Simulation summary

formula	symmetry	system	theory	result
tetragonal AuAlS₂	#123	-0.5% isotropic strain within the (010) plane	LDA	average DOS within approximately ±0.4 eV of the Fermi level 0.322 states/eV per atom
trigonal CaTiMoO₆	#149	uniaxial [0001] strain of -1%	r²SCAN	V/N 13 Å^3/atom
orthorhombic TaNb₂Ru₉	#65	-0.8% isotropic strain within the (100) plane	PET-OMat-S (machine-learned potential)	strain energy 2.743 meV per atom; direction-averaged in-plane stress σip (positive for tension) -3.806 GPa
rhombohedral Mg₂ZrTiS₆	#146	uniaxial [112̄0] strain of -1%	PET-OMAD-S (machine-learned potential)	V/N 20 Å^3/atom